Calculated properties

NaMn4B4 [P42/n]
functional: r²SCAN
crystal density: 4.76 g/cm3
E$_{hull}$ (compound itself excluded from the hull): 294 meV atom⁻¹
crystal binding energy relative to isolated atoms: 4.41 eV per atom
density of states at the Fermi energy: 0.31 per eV per atom

Hg9Zn11Se16S4 [I-4]
functional: r2SCAN+rVV10
crystal density: 6.67 g/cm3
E$_{hull}$ (compound itself excluded from the hull): 35 meV atom⁻¹
crystal binding energy relative to isolated atoms: 2.58 eV per atom

triclinic TiPd$_{7}$I [P$\bar{1}$]
functional: r2SCAN+rVV10
crystal density: 9.93 g/cm3
E$_{hull}$ (compound itself excluded from the hull): 70 meV atom⁻¹
crystal binding energy relative to isolated atoms: 4.49 eV per atom
density of states at the Fermi energy: 0.77 per eV per atom

tetragonal Ba$_{4}$AcIn$_{2}$SnO$_{10}$ [P4/mmm]
functional: GGA-PBEsol
crystal density: 7.04 g/cm3
E$_{hull}$ (compound itself excluded from the hull): 37 meV atom⁻¹
density of states at the Fermi energy: 0.07 per eV per atom

tetragonal ScHfAsP [P4/nmm]
functional: r2SCAN+rVV10
crystal density: 7.25 g/cm3
E$_{hull}$ (compound itself excluded from the hull): 40 meV atom⁻¹
crystal binding energy relative to isolated atoms: 5.87 eV per atom
density of states at the Fermi energy: 0.26 per eV per atom

Th3Sc3Zr4Pt7Au3Pb7Sn3 [P3m1]
functional: r2SCAN+rVV10
crystal density: 12.19 g/cm3
E$_{hull}$ (compound itself excluded from the hull): 174 meV atom⁻¹
crystal binding energy relative to isolated atoms: 5.49 eV per atom
density of states at the Fermi energy: 0.19 per eV per atom

galena (PbS) [Fm-3m]
functional: r2SCAN+rVV10
crystal density: 7.56 g/cm3
crystal binding energy relative to isolated atoms: 3.74 eV per atom
measured: density 7.5 g/cm³ (300 K), cohesive energy 135.9 kcal/mol, or 2.947 eV per atom (NaCl type)

LuNb3O6 [P-62m]
functional: r²SCAN
crystal density: 7.27 g/cm3
E$_{hull}$ (compound itself excluded from the hull): 5 meV atom⁻¹
crystal binding energy relative to isolated atoms: 7.00 eV per atom

Bi2NiO6 [P312]
functional: r2SCAN+U
crystal density: 8.16 g/cm3
E$_{hull}$ (compound itself excluded from the hull): 92 meV atom⁻¹

orthorhombic Na$_{2}$La$_{2}$Cu(BO$_{3}$)$_{3}$ [Ima2]
functional: r²SCAN
crystal density: 4.40 g/cm3
crystal binding energy relative to isolated atoms: 6.12 eV per atom

rhombohedral MnFeCo$_{2}$Al$_{4}$ [R$\bar{3}$m]
functional: r²SCAN
crystal density: 5.80 g/cm3
E$_{hull}$ (compound itself excluded from the hull): 67 meV atom⁻¹
crystal binding energy relative to isolated atoms: 4.31 eV per atom
density of states at the Fermi energy: 0.27 per eV per atom

rhombohedral CdAlSbSe [R3m]
functional: r²SCAN
crystal density: 4.87 g/cm3
E$_{hull}$ (compound itself excluded from the hull): -27 meV atom⁻¹
crystal binding energy relative to isolated atoms: 2.98 eV per atom

hexagonal Ni$_{3}$Ga$_{2}$Al [P6/mmm]
functional: r²SCAN
crystal density: 6.87 g/cm3
E$_{hull}$ (compound itself excluded from the hull): 65 meV atom⁻¹
crystal binding energy relative to isolated atoms: 4.30 eV per atom
density of states at the Fermi energy: 0.36 per eV per atom

cubic Cu$_{3}$Ti$_{3}$O$_{8}$ [P4$_{3}$32]
functional: r²SCAN
crystal density: 5.11 g/cm3
E$_{hull}$ (compound itself excluded from the hull): 75 meV atom⁻¹
crystal binding energy relative to isolated atoms: 5.74 eV per atom

Ir6Pt2B8IBr2 [P-1]
functional: r²SCAN
crystal density: 8.67 g/cm3
E$_{hull}$ (compound itself excluded from the hull): 40 meV atom⁻¹
crystal binding energy relative to isolated atoms: 5.92 eV per atom
density of states at the Fermi energy: 0.09 per eV per atom

orthorhombic BaLa$_{2}$ZnSe$_{5}$ [Pnma]
functional: r2SCAN+rVV10
crystal density: 5.68 g/cm3
E$_{hull}$ (compound itself excluded from the hull): 73 meV atom⁻¹
crystal binding energy relative to isolated atoms: 4.84 eV per atom

CsCl-type MgTl
functional: r²SCAN
crystal density: 7.93 g/cm3
E$_{hull}$ (compound itself excluded from the hull): 12 meV atom⁻¹
crystal binding energy relative to isolated atoms: 1.93 eV per atom
density of states at the Fermi energy: 0.34 per eV per atom

monoclinic CsLa$_{12}$Zn$_{6}$Ge$_{5}$AsO$_{13}$ [Pm]
functional: r²SCAN
crystal density: 6.27 g/cm3
E$_{hull}$ (compound itself excluded from the hull): 15 meV atom⁻¹
crystal binding energy relative to isolated atoms: 5.43 eV per atom

rhombohedral SrCu$_{9}$Al$_{4}$ [R3c]
functional: r²SCAN
crystal density: 6.29 g/cm3
E$_{hull}$ (compound itself excluded from the hull): 33 meV atom⁻¹
crystal binding energy relative to isolated atoms: 3.88 eV per atom
density of states at the Fermi energy: 0.41 per eV per atom

PbO [Cmcm]
functional: r2SCAN+rVV10
crystal density: 8.15 g/cm3
E$_{hull}$ (compound itself excluded from the hull): 41 meV atom⁻¹
crystal binding energy relative to isolated atoms: 4.21 eV per atom
measured: PbO (phase not stated): density 9.5 g/cm³ (given as relative density), cohesive energy 661.5 kJ/mol (298 K)

orthorhombic B$_{2}$O$_{3}$ [Cmcm]
functional: r²SCAN
crystal density: 2.32 g/cm3
E$_{hull}$ (compound itself excluded from the hull): 35 meV atom⁻¹
crystal binding energy relative to isolated atoms: 6.69 eV per atom
measured: B2O3 (amorphous): density 1.85 g/cm³ (annealed glass); B2O3 (phase not stated): cohesive energy 3145.7 kJ/mol (298.15 K, enthalpy of atomisation at 298 K)

trigonal Sr$_{2}$CaF$_{6}$ [P$\bar{3}$m1]
functional: r2SCAN+rVV10
crystal density: 4.03 g/cm3
E$_{hull}$ (compound itself excluded from the hull): 12 meV atom⁻¹
crystal binding energy relative to isolated atoms: 5.54 eV per atom

MnFe4Ga [P-1]
functional: r²SCAN
crystal density: 7.70 g/cm3
E$_{hull}$ (compound itself excluded from the hull): 49 meV atom⁻¹
crystal binding energy relative to isolated atoms: 4.17 eV per atom
density of states at the Fermi energy: 0.57 per eV per atom

hexagonal Re$_{6}$C$_{3}$N [P$\bar{6}$m2], spin polarization neglected
functional: r²SCAN
crystal density: 17.39 g/cm3
crystal binding energy relative to isolated atoms: 7.31 eV per atom
density of states at the Fermi energy: 0.287 per eV per atom